Within PBEsol, SiSn in No. 194 is found to have an enthalpy of formation of 0.3 eV per atom. the ruthenium manganese oxide RuMn₃O₈ in No. 6 was studied in MACE-MPA-0 (machine-learned potential) (remark: not the ground state), where its Voigt–Reuss–Hill shear modulus equals 44.15 GPa and its Hill Young's modulus EH equals 113.6 GPa. Within r2SCAN, HgRuP2 in R3m is found to have a volume of 21 Å³ per atom. Within PET-OMAD-S (machine-learned potential), Sb₂WS₆ in No. 41 (remark: without LO-TO splitting) is found to have a highest optical phonon frequency at Γ of 501 cm^-1. Within PET-OMAD-S (machine-learned potential), Si3Ge7 in R3m is found to have a C44 of 38.29 GPa, a VRH Poisson's ratio of 0.247, a Vickers hardness (empirical model) of 6.518 GPa, a longitudinal wave speed cL in a polycrystal of 5.335 km/s, a shear sound speed (polycrystalline) of 3.093 km/s and a ΘD (elastic) of 365.8 K. Within HSE06@PBE, KSrHfBiO₆ in No. 216 (+2.25% (001) biaxial strain) is found to have a calculated energy band gap of 2.9 eV. TlInSeTe in No. 46 (-1% (010) biaxial strain) was studied in PBEsol (remark: doubtful: the gap is so narrow that the bands may be inverted), where its hole effective mass (harmonic mean over directions) equals 0.308 m_e. Within SevenNet-0 (machine-learned potential), LuCeSn6 in P4/mmm (remark: without LO-TO splitting) is found to have a highest optical phonon frequency at Γ of 80 cm^-1.